Simulation summary

Task: estimate the DFT (PBEsol) result for ordered Mg0.4Hg0.2Zn0.4Te (space group No. 160) (remark: doubtful).
Answer: direction-averaged optical dielectric constant 8.514 and long-wavelength index of refraction (isotropic average) 2.918